Simulation summary

a free-standing (100) film of 6 cation layers cut from monoclinic (P21/c) HfO2 (with 1 H2O taken up on each face per 27 Å² cell) was studied in HSE06 on r²SCAN+rVV10 geometries (remark: not checked against measurements), where its relative energy ΔE taking the bulk m-phase (P21/c) and isolated H2O at 0 K as zero equals 218.1 meV per cation.

a free-standing ZrO2 slab (parent phase: tetragonal P42/nmc, orientation: (112), cation layers: 8) (Miller indices referred to a 3.6 × 3.6 × 5.2 Å cell, 2 H2O adsorbed per 37 Å² surface cell on each side) was studied in r²SCAN+rVV10 (remark: not checked against measurements; it may have no barrier to the lower form; only metastable), where its relative energy ΔE taking the bulk m-phase (P21/c) and isolated H2O at 0 K as zero equals 126.3 meV per cation and its relative energy (vs. this slab's lowest-energy structure found) equals 29 meV per cation.